Computed values

Calculations on AsB6N3P2(10-10) surface in P31m (slab thickness = 13.0 Å) with HSE06@PBE yield a conduction band minimum below the vacuum level of 3.62 eV.

Calculations on ordered Ga0.6Al0.4As(010) surface in Cm (slab thickness = 6.0 Å) with HSE06@PBE yield a conduction band minimum below the vacuum level of 4.68 eV.

With HSE06, we obtain for a 2D sheet of HfSe6TiZr a conduction band minimum below the vacuum level of 5.04 eV.

Calculations on As replacing Se in a sheet of GaSe (As doping level: 5.56%) with PBE yield a conduction band minimum below the vacuum level of 5.44 eV.

Calculations on pyrite-type Se2Zn(110) surface (slab thickness = 4.5 Å) with LDA yield a conduction band minimum below the vacuum level of 4.59 eV.

With PBE, we obtain for zinc-blende CdTe(110) surface (slab thickness = 6.9 Å) a conduction band minimum below the vacuum level of 3.59 eV. In experiments on CdTe (zinc blende, F-43m), the electron affinity is 4.3 eV.

Calculations on a film with its surfaces parallel to the (110) planes of AlP (with a thickness of about 10 Å) with r²SCAN yield a conduction band minimum below the vacuum level of 4.70 eV.

Calculations on the (010) surface of InGaAlBSb4 in Cm (6.4 Å film) with r²SCAN yield a conduction band minimum below the vacuum level of 4.85 eV.